DFT results

Compound & Symmetry & Case & Method & Remark & Result \\
\hline
hydroxylated m-HfO$_{2}$(001) [7.6 bridging OH nm⁻², 0.9 OH nm⁻² → Cl] & - & 1.05 nm² surface cell & HSE06//r2SCAN+rVV10 & - & vacuum level shift relative to the unmodified surface, referenced to the electrostatic potential deep in the slab 0.34 eV \\
(CH$_{3}$)$_{3}$CNH/Mo(111) adsorption system & - & - & rev-vdW-DF2 & - & shortest N-Mo distance (adsorbate N, surface Mo) 2.19 Å; maximum C-C bond length within the adsorbate 1.54 Å; intramolecular C–N bond length of the adsorbed species 1.49 Å \\
amorphous InGaZnO$_{4}$ with a surface OH density of 6.9 nm⁻² & - & reaction O-H* + SiCl4 → O-SiCl3* + HCl (first ligand exchange), 1.16 nm² supercell & RPBE//r2SCAN+rVV10 & r2SCAN+rVV10 missed its lab check on barriers; a higher saddle may lie on the way; one patch of a glass that a learned potential made & forward barrier from the adsorbed state -0.55 eV; energy of the transition state with respect to the infinitely separated reactants 0.49 eV; activation barrier for the reverse reaction, starting from the adsorbed products 0.59 eV; maximum rise in energy from any state to a later one on the full reaction and desorption profile 1.04 eV \\
Cu$_{2}$O(100) with a bridging OH density of 5.6 nm⁻², as a model of the native oxide on Cu & - & reaction Hf(NO3)4 → Hf(NO3)3* + NO3*, in-plane cell area 1.43 nm², pressure of the gas 10 Pa & transition-state theory on HSE06-D3(BJ)//r2SCAN+rVV10 & r2SCAN+rVV10 missed its lab check on sticking probabilities; the product can fall back, so it assumes a further step that takes 1 s; with estimated vibrations & log10(r$_{net}$ / s⁻¹) per site at 150 °C, competing reactions neglected -5.1; log10(r$_{net}$ / s⁻¹) per site at 250 °C, competing reactions neglected -2.5; log10(r$_{net}$ / s⁻¹) per site at 350 °C, competing reactions neglected -4.3; log10(r$_{net}$ / s⁻¹) per site at 450 °C, competing reactions neglected -5.8 \\
α-cristobalite SiO$_{2}$(101) surface with a single-silanol density of 4.9 nm⁻² & - & reaction O-[C3H9Si]* + Ru(EtCp)2 → O-Ru(EtCp)* + [C3H9Si]EtCp (Ru(EtCp)2 = bis(ethylcyclopentadienyl)ruthenium) at a full inhibitor layer of (dimethylamino)trimethylsilane (bound by SiMe3(NMe2) + H* → SiC3H9* + C2H7N; 2.5 per nm²), less one molecule per cell,, in-plane cell area 1.63 nm², pressure of the gas 10 Pa & transition-state theory on optB88-vdW//r2SCAN+rVV10 & not checked against measurements; a higher saddle may lie on the way; from a constrained structure, not a true saddle; the separated products may be too high; with estimated vibrations & log10(r$_{net}$ / s⁻¹) per site at 150 °C, competing reactions neglected -34.7; log10(r$_{net}$ / s⁻¹) per site at 250 °C, competing reactions neglected -27.6; log10(r$_{net}$ / s⁻¹) per site at 350 °C, competing reactions neglected -23.3 \\
2H-WS$_{2}$ & - & B$_\text{i}$ defect, μ$_{i}$ = μ$_{i}$(pure element) for every species & r2SCAN+rVV10 with HSE06 band edges & a lower state may be missing; not checked against measurements & formation energy with the Fermi level at midgap 3.52 eV; ground-state defect charge for E$_{F}$ − E$_{V}$ = E$_{g}$/2 -1 e \\
Heusler LiNi$_{2}$Sn & - & relaxed using the r2SCAN functional & HSE06 + Boltzmann transport with a constant mean free path & not checked against measurements; the lattice has imaginary phonons at 295 K in one or more functionals & transverse orbital magnetoresistance ratio averaged over three axes for field times mean free path of 100 T nm 0.84 %; transverse orbital magnetoresistance ratio averaged over three axes for field times mean free path of 1000 T nm 20 %; longitudinal orbital MR ratio [ρ(B) − ρ(0)]/ρ(0) at Bℓ = 100 T nm, three-axis mean 0.13 %; longitudinal orbital MR ratio [ρ(B) − ρ(0)]/ρ(0) at Bℓ = 1000 T nm, three-axis mean 4.0 % \\
the 180° domain wall on (31-40) in wurtzite ZnO & - & an IDB* with a kink every 3½ cells, whose step moves those kinks, at -4% biaxial strain across the polar axis & HSE06 on r2SCAN+rVV10 geometries & not checked against measurements & DW energy 197.1 mJ/m²; areal energy barrier for rigid domain-wall motion by one step 103.5 mJ/m² \\
the aqueous cleavage of the Si-O bond of Si(OH)2F-OSi(OH)3 (a cluster model of SiO2) by H3PO4 with H3O⁺ & - & 3 further explicit waters, etchant at 1 mol/L, its parts already together, associative path & LC-ωPBE-D3(BJ)/SMD//B3LYP-D4 & this method missed its lab check & ΔG of the product complex vs. separated reactants (25 °C) 26.1 kJ/mol \\
Zn/Sn co-substituted wurtzite AlN with cation-site fractions of 25% Zn and 25% Sn & - & stress-free, Al$_{24}$Zn$_{12}$Sn$_{12}$N$_{48}$ SQS supercell, one configuration & r²SCAN & the same calculation in r2SCAN+rVV10 missed its lab check & thickness-mode electromechanical coupling coefficient kt² 4.8 % \\
Ru(0001) with O adatoms occupying 25% of the hcp hollow sites in a (2×2) array & - & reaction MoO2Cl2 → MoOCl2* + O*, 1.01 nm² supercell & RPBE//r2SCAN+rVV10 & not checked against measurements & reaction energy from the separated reactants to the adsorbed products 0.18 eV \\
gas-phase reaction SiCl3OCH(CH2N(CH3)2)(CH3) → CH3N(CH3)CH2C(CH3)O + SiHCl3 & - & - & rev-vdW-DF2//PBE0-D3(BJ) & not checked against measurements & reaction enthalpy at 298 K 159.4 kJ/mol \\
dissociative ionization of gaseous ZrBr by electron impact to give Zr + Br⁺ + 2 e⁻ & - & - & r2SCAN-D4//ωB97X-D3(BJ) & not checked against measurements; includes a large, rough spin-orbit shift; a ground state's spin is unsure; an atom's spin-orbit lowering may be too small & thermochemical onset at 0 K 16.28 eV \\
NCCN adsorbed on Ir(111) & - & - & rev-vdW-DF2 & - & net Bader charge of the adsorbate -0.68 e; ΔΦ (after minus before adsorption) at one adsorbate per 1.03 nm² 0.63 eV; largest harmonic frequency of the adsorbed species 2203 cm-1 \\
amorphous oxide of In and Ga in the atomic ratio 1:2 & - & O atom (bonded to 1 In and 2 Ga; 3.99 Å from the defect) at interstitial H (charge -1; as H on metal; nearest metals Ga at 1.5 Å, Ga at 2.1 Å, In at 2.8 Å, Ga at 2.8 Å and In at 2.9 Å) & r²SCAN & not checked against measurements; a learned potential made the glass; usually not the lowest form at this charge; without the cell's charged background, about 0.2 eV higher per unit of positive charge; with the core hole its sign may differ & initial-state contribution to the O 1s binding energy shift from the average over O atoms in the defect-free film -0.21 eV; defect-induced initial-state shift in the O 1s binding energy of the same atom -0.24 eV \\
3C-SiC & F-43m & B on C's site, 3C polytype, charge +1, spin 1, about C3v symmetry, nucleus: Si with 3 C at 1.89 Å and 1 B at 1.93 Å, 1.93 Å from the atom with the most spin & HSE06 & the ground state is unsure; the isotropic part lacks core polarization & A$_{iso}$(²⁹Si) 19.7 MHz; ²⁹Si anisotropic HFCC A$_{aniso}$ (A∥ = A$_{iso}$ + 2A_aniso) 0.55 MHz \\
orthorhombic NiSi & Pnma, no. 62 & vacancy-assisted aluminum migration, Si-substitutional, in a pair with V_Si, axes chosen so that c > a > b & optB86b-vdW on r2SCAN geometries & the same calculation in r2SCAN missed its lab check; an upper bound & activation energy of diffusion at a fixed vacancy concentration 1.48 eV \\
F adatom on AlN(0001) with 3/4 of the top-layer Al atoms capped by OH and 1/4 by H$_{2}$O & - & θ = 1.00 nm⁻² & r2SCAN+rVV10 & not checked against measurements; the slab has an unscreened polarization field; the surface is metastable, as it has a lower form; a bond of the surface opens & E$_{ads}$ (negative for stable adsorption) -2.17 eV; adsorption energy using one-half the total energy of free F$_{2}$ as the zero -1.31 eV \\
gas-phase ion-pair formation e⁻ + MoO(acac)2 → Mo(acac)2⁺ + O⁻ + e⁻ & - & acac: acetylacetonato & B2GP-PLYP-D3(BJ)//ωB97X-D3(BJ) & not checked against measurements & thermochemical onset at 0 K 10.75 eV \\
uncovered (111) face of copper & - & F atom (bonded to 3 Cu of the surface) of reacted GeF4 (split into F3Ge (on Cu) and F (on Cu)), θ = 1.14 nm⁻² & r2SCAN+rVV10 & other products may be lower & distance from F to the nearest surface Cu atom 2.05 Å; longest F–Cu bond length to the surface 2.07 Å; vertical position with respect to the top non-H surface atom prior to adsorption 1.4 Å \\
gas-phase dissociative ionization e⁻ + AlH(SMe) → AlH⁺ + SMe + 2 e⁻ & - & - & CCSD(T)//ωB97X-D3(BJ) & not checked against measurements & thermochemical onset at 0 K 10.65 eV \\
an O vacancy near the interface of Al2O3 on 4H-SiC(0001) & - & 3.1 Å into the amorphous Al2O3 from interface 2, the C face, (000-1), of 4H-SiC against Al2O3, at a site bonded to 3 Al & HISS & one site in one model; a lower structure may be missing; the same calculation in HSE06 missed its lab check & trap energy E$_{T}$ − E$_{V}$ for the +2/+1 transition, with E$_{V}$ of 4H-SiC 1.34 eV \\
NH$_{3}$/Rh(211) & - & surface cell area 1.07 nm² & rev-vdW-DF2 & - & work function of the adsorbate-covered surface at 7.5 per nm² 2.24 eV; mean net charge per adsorbate from Bader analysis, coverage 7.5 per nm² 0.01 e \\
amorphous In-Ga-Zn-O (In:Ga:Zn = 1:3:2) & - & In atom (neighbours O at 2.10, 2.12, 2.15, 2.17, 2.25 and 2.32 Å; nearest metal Ga at 2.91 Å; 5.04 Å from the defect) at an O vacancy (charge +1; the missing O was bonded to 1 In, 1 Ga and 1 Zn; nearest metals Zn at 1.7 Å, Ga at 1.9 Å, In at 2.6 Å, Ga at 3.0 Å and Ga at 3.0 Å) & HSE06 on r2SCAN geometries & not checked against measurements; a learned potential made the glass; this method's Ga and In couplings were 30 to 70% too small in two measured radicals; the isotropic part lacks core polarization; this form is never the stable one in HSE06 & ¹¹⁵In isotropic hyperfine coupling constant 60.9 MHz; ¹¹⁵In HFCC (smallest-magnitude principal component) 58.5 MHz; ¹¹⁵In HFCC (intermediate-magnitude principal component) 58.6 MHz; principal value of A(¹¹⁵In) with the largest magnitude 65.5 MHz \\
c-Si & - & (Ge$_\text{Si}$–H$_\text{i}$) defect complex, charge 0, spin 1/2, about C3v symmetry, nucleus: Si with 1 H at 1.58 Å and 3 Si at 2.32 Å, 3.29 Å from the atom with the most spin & DD-PBE0 on HSE06 geometries & this charge is never the stable one; probably depends on the cell's size; the isotropic part lacks core polarization & A$_{iso}$(²⁹Si) -72.0 MHz; ²⁹Si anisotropic HFCC A$_{aniso}$ (A∥ = A$_{iso}$ + 2A_aniso) -16.8 MHz \\
coherent rutile TiO$_{2}$/HfO$_{2}$ multilayer with periodic (100) stacking & - & 1 and 3 cation planes in turn, stress-free, space group P2, the ideal rutile cell's axes, single domain at 0 K and fixed strain & PBEsol & the same calculation in r2SCAN+rVV10 missed its lab check; undoped rutile TiO2 comes out much too soft & average static dielectric constant 29.4; static k value (out of plane) 30.0; total (electronic + ionic) dielectric constant along a 30.0; ε$_{b}$(0) 31.0; c-axis static κ 27.0 \\
wz-GaN with a cation-site Sc concentration of 58.3% & - & zero stress, single Sc$_{28}$Ga$_{20}$N$_{48}$ SQS, monodomain state & r2SCAN+rVV10 & not checked against measurements & e33 4.03 C m⁻²; e31 -0.80 C m⁻²; e15 -0.11 C m⁻²; e$_{31}$,f -5.49 C m⁻² \\
reaction Ti(N(CH3)2)3Cp(g) + 2 SiH3CH3(g) → TiSi2(s) + 7/5 CpH(g) + 3 CH3NCH2(g) + 29/5 H2(g) & - & - & ωB97M(2) with measured sublimation enthalpies and rev-vdW-DF2's formation energy of the solid & the same calculation in ωB97M-V missed its lab check & ΔH$_{r}$ at 298 K 5.18 eV \\
formation of 2 CH$_{3}$* from C$_{2}$H$_{6}$* on the Si termination of TiSi(210) (cell axes ordered b < c < a) & - & - & RPBE//rev-vdW-DF2 & - & apparent activation energy relative to the gas-phase reactant 2.97 eV \\
Pca2_1 ZrO$_{2}$:Ca with 3.12% Ca on the cation sublattice and 1.56% compensating plus 1.56% uncompensated V_O on the O sublattice & - & σ = 0, Zr$_{31}$CaO$_{62}$ SQS (one configuration), homogeneous P reversal through P4_2/nmc & PBEsol & not checked against measurements & energy barrier for polarization reversal 37.2 meV per formula unit; energy of the switched state referenced to the as-built state, dopants staying on the same sites 19.9 meV per formula unit; c-axis spontaneous polarization, half the polarization change on switching 49.5 μC/cm² \\
Cl_S in free-standing monolayer 1T-ZrS$_{2}$ & - & - & dielectric-dependent range-separated hybrid r2SCAN & - & charge state with the lowest formation energy at midgap E$_{F}$ 1 e; highest thermodynamically stable charge state 1 e; lower limit of the stable charge-state range 0.00 e \\
gas-phase dissociative electron attachment e⁻ + Ru(Me-amd) → Ru⁻ + Me-amd & - & Me-amd: N,N'-dimethylacetamidinato & r2SCAN-D4//ωB97X-D3(BJ) & not checked against measurements; a ground state's spin is unsure; an atom's spin-orbit lowering may be too small & thermochemical onset at 0 K 1.86 eV \\